Simulation summary

Formula & Symmetry & Case & Theory & Remark & IP [eV] \\
\hline
In₂AlP₃ (110) & #36 & d_slab = 4.0 Å & r2SCAN+rVV10 & - & 5.88 \\
Nb₂O₃ (diniobium trioxide) & #148 & (10-11) facet, d_slab = 12.5 Å & DFT-r2SCAN & - & 4.57 \\
ordered In₀.₅Ga₀.₅S (010) & #11 & d_slab = 11.0 Å & DFT-HSE06 & - & 5.16 \\
CaPS₃ & #12 & ultrathin sheet, layer number N = 1 & DFT (LDA) & - & 6.98 \\
1T-Li₂NiO₂ (0001) & - & d_slab = 9.9 Å & DFT-PBEsol & - & 2.35 \\
La₂NBi (100) & #129 & d_slab = 9.5 Å & BLYP & - & 2.29 \\
K₂UF₆ (potassium hexafluorouranate(IV)) & #189 & (10-10) facet, d_slab = 11.3 Å & DFT-PBEsol & - & 2.79 \\
CsAuSe2S & C2/c & (001) surface, 7.0 Å film & DFT-r2SCAN & - & 5.03 \\
Cs₂MoOCl₅ (100) & #107 & d_slab = 10.7 Å & HSE12s & - & 7.09 \\
Mg2ZnO3 & - & (001) film, about 13 Å thick ({100} on the underlying cubic axes) & DFT-PBEsol & - & 5.08 \\
ordered GeS₀.₅Te₀.₅ (010) & #11 & d_slab = 10.0 Å & MVS & - & 5.17 \\
Nb₃TeCl₇ & #164 & ultrathin sheet, layer number N = 1 & vdW-DF2 & doubtful & 5.78 \\
Li₂SrSe₂ (11-20) & #164 & d_slab = 6.4 Å & SG4 & - & 4.59 \\
RbLi₂YCl₆ (11-20) & #148 & d_slab = 6.5 Å & rev-vdW-DF2 & - & 7.14 \\
CoC₄N₂H₄Cl₂ & - & P on the C site (P_C) in a sheet, 1 out of 8 & DFT-PBEsol & doubtful & 4.52 \\
Sb2AsS2 & - & sheet & DFT-HSE06 & - & 4.89 \\